First-principles data

compound, space group, case, functional, remark, result
C8H2Cl4O4, C2/m, external pressure of 4.5 GPa, BEEF-vdW, -, V/N 12.7 Å³ per atom
SnTaVS6, P-31m, -, SevenNet-l3i5 (machine-learned potential), not the ground state; doubtful: it includes the strain energy of another functional's geometry, energy relative to the ordered P312 structure 23.80 meV atom⁻¹
Ca3MgS4, Cmmm, -, DFT-r2SCAN, -, V/N 21.8 Å³ per atom
GaBN2, Aem2, -, r2SCAN+rVV10, -, V/N 10.6 Å³ per atom
CoPtNi6, P-6m2, -, EAM (force field), -, elastic stiffness constant C44 58.77 GPa; Poisson's ratio (Hill) 0.333; aggregate compressional wave velocity VP 4.999 km/s; transverse elastic wave velocity in the polycrystal 2.499 km/s; Debye temperature ΘD from the average sound velocity 373.8 K
CaLaZn, I4mm, uniaxially strained by +1.6% along [100], r2SCAN+rVV10, -, electronic DOS in a window of about ±0.2 eV centered on the Fermi energy 0.885 states/eV per atom; average Fermi velocity 2.752 10⁵ m/s
CdMg4S2Se3, I-4m2, -, r2SCAN-L, doubtful, reciprocal of the direction-averaged inverse hole effective mass 0.753 m_0
SrAuSe2, C2/m, -, r2SCAN-L, "doubtful: the cells may differ in a second way, such as a distortion that only some of them made, so their differences needn't come from the stated change", electronic DOS in a window of about ±0.2 eV centered on the Fermi energy 1.025 states/eV per atom; average Fermi velocity 2.167 10⁵ m/s